Simulation summary

formula; system; theory; average in-plane Young's modulus Y_2D [N/m]
GeSb2S4; sheet; PBEsol; 93.37
tin(IV) sulfide (SnS2); 2D sheet; PBEsol; 70.40
carbon (C); 2D sheet; r2SCAN; 360.6
SnSSe; 2D sheet; PBE; 59.85
SiGeS2Se2; 2D sheet; MACE-MPA-0 (machine-learned potential); 71.95
GaInSe2; 2D sheet; r2SCAN+SOC; 62.35
TiSSe; 2D sheet; PET-OMat-S (machine-learned potential); 69.40
Y2OSe2; 2D sheet; PET-MAD-S 1.6+D3(BJ) (machine-learned potential); 189.8
germanium(II) sulfide (GeS); 2D sheet; PBEsol; 39.08
CdZnCl4; sheet; PET-MAD-S 1.6 (machine-learned potential); 32.53
GaInTe2; 2D sheet; PBE; 45.87
PbS; sheet; optB88-vdW; 49.62